First-principles data

KNa₂Sb in #225 | r²SCAN+rVV10 | E_form: -0.59 eV atom⁻¹
BeMnF₄ in #121 | r²SCAN+U | calculated energy gap: 5.56 eV